Simulation summary

Task: estimate the DFT (r2SCAN) result for an interstitial C atom in tetragonal In1 Pd7 (I4/mmm).
Answer: C–host binding energy for a single guest atom -0.48 eV, effective volume of one added carbon atom 8.8 Å^3 and ΔM$_{tot}$ of the cell on adding one C atom 0.00 μ_B

Q: What does DFT (r2SCAN) give for a dilute Nb impurity in rhombohedral ordered Hf$_{0.5}$Ti$_{0.5}$N (R$\bar{3}$m)?
A: The solution energy of Nb is -0.72 eV, the enthalpy of solution of Nb at saturation is 0.19 eV and the V(cell with one Nb solute) − V(pristine cell) is -1.8 Å^3.

Q: What does r²SCAN+rVV10 give for the (10$\bar{1}$0) surface of hexagonal Cr3 Si1 Ta2 (P6$_{3}$/mmc) (treated as non-magnetic)?
A: The surface energy σ is 3.61 J m-2.

Task: estimate the QSGW with the vertex result for rhombohedral Cd2 Li2 O3 (R$\bar{3}$m).
Answer: quasiparticle band gap from QSGW including vertex corrections 3.50 eV and smallest direct gap in vertex-corrected quasiparticle self-consistent GW 3.50 eV

Q: What does DD-r²SCANH with spin-orbit coupling give for monoclinic Ba1 Cl5 Y1 (C2/c)?
A: The difference between the lowest direct and fundamental band gaps (E$_{dir}$ − E$_{g}$) in DD-r2SCANH is 0.08 eV.

Q: What does DFT (r2SCAN) give for the (123) surface of Pt5Zn6 (Immm)?
A: The surface energy σ is 1.40 J m-2.

Q: What does r²SCAN+rVV10 give for tetragonal Ac1 In2 Ir2 (I4/mmm)?
A: The bulk modulus B is 120 GPa.

Q: What does DFT (r2SCAN) give for tetragonal Nb6 Ru1 Zn1 (P4/mmm)?
A: The cell volume per atom is 17.0 Å3/atom.